Calculated properties

r²SCAN gives an O vacancy with added 2 F near the interface of Al2O3 on GaN(0001) (1.1 Å into the amorphous Al2O3 from interface 2, the N face, (000-1), of GaN against Al2O3) (remark: one site in one model; a nearby site is lower; a lower state of another sort isn't counted; a lower structure may be missing; not checked against measurements) a binding energy (positive if bound) relative to 2 separate atoms of interstitial F 5.2 Å into the amorphous Al2O3 (Fermi level at the VBM of GaN) of 3.60 eV.